Computed values

vacuum-separated ZrO₂ (001) slab containing 6 cation planes and constructed from the antipolar orthorhombic structure (space group Pbca), clean surfaces, biaxial strain ε = -1.5%, indices of the 10.1 × 5.3 × 5.1 Å bulk cell by r2SCAN+rVV10 (remark: not checked against measurements; it may have no barrier to the lower form; only metastable) => surface stress along the 5.18 Å cell edge (tensile positive) 2.10 N/m, tension-positive surface stress at right angles to the cell's 5.18 Å side 2.15 N/m, shear surface stress along the 5.18 Å cell edge (absolute value) 0.00 N/m